First-principles data

* Cr2CN (P-6m2), -4.5% uniaxial strain along [0001]: RPBE density of states within about 0.2 eV of the Fermi level 0.466 states/eV per atom